Task: estimate the vdW-DF-cx result for a neutral Ge antisite on the Si site (site 2 of 8) in Sn3Ge3Si8 (space group P1) (42-atom simulation cell).
Answer: DOS within ~0.4 eV of EF 0.059 states/eV per atom

Q: What does r2SCAN give for a Mn dopant on an Ir site in IrPtTe6 (space group R-3) (substitution level 1/4)?
A: The DOS within ~0.4 eV of EF is 0.420 states/eV per atom, the spin polarisation of the electronic states near the Fermi level is 1.15 %, the cell spin magnetic moment is 2.808 μ_B and the largest on-site spin moment is 3.376 μ_B.

Q: What does r2SCAN+SOC give for a Sc dopant on a Ca site in Sr2CaAu2 (space group P4/mbm) (substitution level 1/6)?
A: The DOS within ~0.4 eV of EF is 0.623 states/eV per atom.

Q: What does r2SCAN+SOC give for a neutral Cu antisite on the Zn site (site 3 of 3) in Cu6Zn6In (space group C2/m) (26-atom simulation cell)?
A: The DOS within ~0.4 eV of EF is 0.236 states/eV per atom.

Q: What does HISS give for epsilon-tantalum nitride (space group P-62m)?
A: The DOS within ~0.4 eV of EF is 0.065 states/eV per atom.

Q: What does HSE06 give for Ba6Cu3Al2Ga19 (space group P1) (small pair separation) (remark: doubtful)?
A: The DOS within ~0.4 eV of EF is 0.287 states/eV per atom.

Q: What does r2SCAN give for the neutral C interstitial in Y2PtGa8 (space group P4/mmm) (44-atom simulation cell)?
A: The DOS within ~0.4 eV of EF is 0.306 states/eV per atom.

Task: estimate the LDA result for a neutral N-site vacancy in ε-dititanium nitride (24-atom simulation cell).
Answer: DOS within ~0.4 eV of EF 0.639 states/eV per atom

Q: What does r2SCAN give for a Sn dopant on an Al site in GaAlNAs (space group Pmn2_1) (substitution level 1/8)?
A: The DOS within ~0.4 eV of EF is 0.118 states/eV per atom.

Task: estimate the r2SCAN result for a neutral F vacancy (site 2 of 3) in AgHgF6 (space group P-1) (32-atom cell) (remark: doubtful: the average over energy may be far from the value at the Fermi level itself, and can even change the other way).
Answer: DOS within ~0.4 eV of EF 0.214 states/eV per atom

Q: What does LDA give for a Nb dopant on a Ta site (site 2 of 2) in TaIr (space group Pmma) (16.7% Nb substitution)?
A: The DOS within ~0.4 eV of EF is 0.771 states/eV per atom.

Q: What does r2SCAN give for Fe substituting for Nb (12-fold site) in Nb3B2 (space group P4/mbm) (1 in 18)?
A: The DOS within ~0.4 eV of EF is 0.318 states/eV per atom, the spin polarisation of the electronic states near the Fermi level is 5.06 %, the cell spin magnetic moment is 2.482 μ_B and the largest on-site spin moment is 2.617 μ_B.

Q: What does r2SCAN give for LaNi3Si2 (space group P6_3/mmc)?
A: The DOS within ~0.4 eV of EF is 0.602 states/eV per atom.

Task: estimate the HSE06 result for CaCuO2 (space group P4/mmm).
Answer: DOS within ~0.4 eV of EF 0.117 states/eV per atom

Task: estimate the BEEF-vdW result for a neutral Ga-site vacancy (next to 5 Ga) in BaIrGa6 (space group P4/mmm) (32-atom simulation cell).
Answer: DOS within ~0.4 eV of EF 0.448 states/eV per atom

Task: estimate the r2SCAN result for a neutral Pd antisite on the Ca site in Ca2Pd2Si (space group Fdd2) (30-atom simulation cell).
Answer: DOS within ~0.4 eV of EF 0.322 states/eV per atom

Q: What does rev-vdW-DF2 give for a neutral Ru antisite on the Ti site (next to 1 Al, 8 Ru and 5 Ti) in Ti5Ru8Al3 (space group P2/m) (32-atom simulation cell)?
A: The DOS within ~0.4 eV of EF is 0.520 states/eV per atom.

Q: What does r2SCAN give for a Ti dopant on a W site (site 3 of 5) in ordered WGe0.2Si1.8 (space group I4mm) (20% Ti substitution)?
A: The DOS within ~0.4 eV of EF is 0.199 states/eV per atom.

Q: What does r2SCAN-L give for Re substituting for Mo (site 4 of 4) in W3Mo8 (space group C2/m) (1 in 24)?
A: The DOS within ~0.4 eV of EF is 0.613 states/eV per atom.

Q: What does WC give for a Ru dopant on a Ti site in Rb2TiF5 (space group P4/mmm) (substitution level 1/4)?
A: The DOS within ~0.4 eV of EF is 0.286 states/eV per atom, the spin polarisation of the electronic states near the Fermi level is 82.68 %, the cell spin magnetic moment is 2.048 μ_B and the largest on-site spin moment is 0.730 μ_B.

Q: What does PBEsol give for a neutral Mo interstitial in Ca6MoO8 (space group Fm-3m) (30-atom cell)?
A: The DOS within ~0.4 eV of EF is 0.113 states/eV per atom, the spin polarisation of the electronic states near the Fermi level is 6.80 %, the cell spin magnetic moment is 3.806 μ_B and the largest on-site spin moment is 1.641 μ_B.

Task: estimate the r2SCAN+D3(BJ) result for an In dopant on a Hf site (next to 3 Se and 3 Te) in Hf2SnSe4Te2 (space group P3m1) (substitution level 1/8).
Answer: DOS within ~0.4 eV of EF 0.182 states/eV per atom

Q: What does rev-vdW-DF2 give for an In dopant on a Pd site in BaPdGa6 (space group P4/mmm) (substitution level 1/4)?
A: The DOS within ~0.4 eV of EF is 0.314 states/eV per atom.

Q: What does r2SCAN give for a neutral Ag-site vacancy in ZrAu6Ag (space group C2/m) (32-atom simulation cell)?
A: The DOS within ~0.4 eV of EF is 0.402 states/eV per atom.

Q: What does rev-vdW-DF2 give for a neutral P-site vacancy in Hf3P (space group Cmcm) (24-atom simulation cell)?
A: The DOS within ~0.4 eV of EF is 0.692 states/eV per atom.

Q: What does PBEsol give for Pt3Pd2Zn4 (space group P-3m1)?
A: The DOS within ~0.4 eV of EF is 0.315 states/eV per atom.

Q: What does PBEsol give for a neutral Fe antisite on the Zn site in WFe4Zn (space group F-43m) (24-atom simulation cell)?
A: The DOS within ~0.4 eV of EF is 1.004 states/eV per atom, the spin polarisation of the electronic states near the Fermi level is -17.64 %, the cell spin magnetic moment is 23.08 μ_B and the largest on-site spin moment is 2.234 μ_B.

Q: What does HISS give for a Sn dopant on a Sc site in scandium monotelluride (space group P6_3/mmc) (6.25% Sn substitution)?
A: The DOS within ~0.4 eV of EF is 0.441 states/eV per atom.

Q: What does BEEF-vdW give for a vanadium dopant on a Si site in ditantalum silicide (space group I4/mcm) (substitution level 1/8)?
A: The DOS within ~0.4 eV of EF is 0.705 states/eV per atom.

Q: What does r2SCAN give for a neutral Cu-site vacancy (site 2 of 2) in tricopper silicide (space group Pmmn) (32-atom simulation cell)?
A: The DOS within ~0.4 eV of EF is 0.270 states/eV per atom.

Task: estimate the rev-vdW-DF2 result for Sr4Nb3O10 (space group I4/mmm).
Answer: DOS within ~0.4 eV of EF 0.251 states/eV per atom

Q: What does r2SCAN give for a Cd dopant on a Pd site (next to 3 Ag and 9 Pd) in Pd6Ag2Cu3 (space group R-3m) (5.56% Cd substitution)?
A: The DOS within ~0.4 eV of EF is 0.547 states/eV per atom.